First-principles data

With EAM (force field), we obtain for Mo₃Co₃Pt in R3m (P = 8 GPa) a V/N of 13.4 Å³/atom.
With SCAN+rVV10, we obtain for Sc5RuAu4 in P4/mmm a V/N of 18.2 Å³/atom.
Calculations on RhCo₃Ni₂Pt₆ in I4/mmm with mBEEF (remark: doubtful: it includes the strain energy of another functional's geometry) yield a formation energy per atom of -0.18 eV atom⁻¹.
Calculations on InZr₄TiN₄ in Cm with PET-OMAD-S (machine-learned potential) (remark: without LO-TO splitting) yield a highest-frequency Γ mode without LO–TO splitting of 605 cm⁻¹.